(110) Ti4TaAl5 surface in P4/mmm, #123, film thickness 5.9 Å / MACE-MPA-0 (machine-learned potential) / surface energy: 1.7 J/m²
(100) SrAu2SiSe4 surface in I222, #23, film thickness 9.8 Å / PBEsol / surface energy: 0.5 J/m²
TiPd4Al3 in R-3m, (11-20) surface, 8.7 Å film / r2SCAN+SOC (remark: doubtful: it includes the strain energy of another functional's geometry) / surface energy: 1.4 J/m²
Al2AsBi in I-42d, (110) surface, 8.5 Å film / HSE06 / surface energy: 0.6 J/m²
(11-20) CoCuSn4 surface in R-3m, #166, film thickness 4.4 Å / HSE06 (remark: doubtful: it includes the strain energy of another functional's geometry) / surface energy: 0.8 J/m²
(010) Mg2ZnO3 surface in Cmmm, #65, film thickness 6.4 Å / r2SCAN+rVV10 / surface energy: 1.2 J/m²
(001) Au2Ag surface in I4/mmm, #139, film thickness 12.3 Å / HSE06 (remark: doubtful: it includes the strain energy of another functional's geometry) / surface energy: 0.9 J/m²
(010) Na5InO4 surface in Pmmn, #59, film thickness 15.2 Å / PBEsol / surface energy: 0.7 J/m²